crystal; symmetry; case; functional; remark; result
Ag2AsSe3; Imm2; (010) surface, 12.0 Å film; MS0; doubtful: it includes the strain energy of another functional's geometry; surface energy 0.18 J/m²
triclinic Na4O4Ti; P-1; neutral O vacancy (site 4 of 4), 36-atom supercell; r²SCAN; -; largest shift of a host atom 0.111 Å
trigonal ordered Sn0.5Si1.5GeC; P3m1; (11-20) slab, slab thickness = 5.4 Å; r²SCAN; -; computed band gap 0.00 eV
rhombohedral S8Zr5; R-3m; neutral S vacancy (3-fold site), 26-atom supercell; HSE06; -; density of states within about 0.4 eV of the Fermi level 0.347 states/eV per atom
double perovskite FeMoO6Sr2; I4/m; vanadium on the Mo site, 1 in every 4 substituted; r²SCAN; -; "density of states within about 0.4 eV of the Fermi level 0.164 states/eV per atom; spin polarisation near the Fermi level -99.08 %; net spin moment of the cell 17 μB; largest spin moment on one atom 3.892 μB"
tetragonal GaNi4Pt4; I4/mmm; (110) slab, slab thickness = 11.1 Å; PBEsol; -; "density of states within about 0.2 eV of the Fermi level 1.280 states/eV per atom; spin polarisation near the Fermi level -37.98 %; largest spin moment on one atom 0.546 μB"
hexagonal Co7Rh3; P-6m2; Ni on the Rh site (site 1 of 2), dopant: Ni, 16.7%; optB88-vdW; -; "density of states within about 0.4 eV of the Fermi level 1.207 states/eV per atom; spin polarisation near the Fermi level -19.56 %; net spin moment of the cell 26.47 μB; largest spin moment on one atom 1.705 μB"
cubic CLu4O3; Pm-3m; -; WC; -; density of states within about 0.4 eV of the Fermi level 0.264 states/eV per atom